Computed values

gas-phase reaction [MoEt4]2 → 2 MoEt4
functional: PBE0-D3(BJ)
remark: not checked against measurements; a ground state's spin is unsure; the dimer is a loose pair
dissociation enthalpy (T = 298 K): 25.2 kJ/mol
ΔS_rxn at 298 K and 1 bar: 187 J/(mol K)

gas-phase reaction [BCl2(NEt2)]2 → 2 BCl2(NEt2)
functional: ωB97M-V//PBE0-D3(BJ)
remark: not checked against measurements
dissociation enthalpy (T = 298 K): 46.2 kJ/mol
Gibbs energy change on reaction at 298 K and 1 bar: -29 kJ/mol
Gibbs energy change on reaction at 500 K and 1 bar: -77 kJ/mol
Gibbs energy change on reaction at 700 K and 1 bar: -122 kJ/mol

gas-phase reaction [CoI2]2 → 2 CoI2
functional: PBE0-D3(BJ)
remark: not checked against measurements; a ground state's spin is unsure; spin-orbit coupling is treated only roughly
dissociation enthalpy (T = 298 K): 138.4 kJ/mol
ΔS_rxn at 298 K and 1 bar: 150 J/(mol K)

gas-phase reaction [NbCl5]2 → 2 NbCl5
functional: r²SCAN-D4//PBE0-D3(BJ)
remark: not checked against measurements
dissociation enthalpy (T = 298 K): 43.2 kJ/mol